Calculations on valence-band holes in AuGeP in No. 5 with HSE06 + spin-orbit coupling yield a maximum S²σ/τ at 300 K for abs(S) ≥ 100 μV/K of 17 ×10¹⁰ W/(m K² s).